- La$_4$Si$_3$GeO$_{14}$ [Pm]: PBEsol static ε$_r$ 11.4
- Pd2InF8 [C2/m], -1% uniaxial strain along [010]: HSE06 volume per atom 14.2 Å³ per atom